1. Y5Te4S in I4/mmm: r2SCAN+rVV10 width of the hyperbolic region 0.57 eV, avg. Im ε_inter for λ from 800 to 2500 nm 14
2. Au2InSb in P-6m2: r²SCAN width of the hyperbolic region 0.00 eV, avg. Im ε_inter for λ from 800 to 2500 nm 39
3. Ca8Au2Al in C2/m: r²SCAN width of the hyperbolic region 0.00 eV, avg. Im ε_inter for λ from 800 to 2500 nm 40
4. CaMgPd in P-62m: r²SCAN width of the hyperbolic region 0.00 eV, avg. Im ε_inter for λ from 800 to 2500 nm 44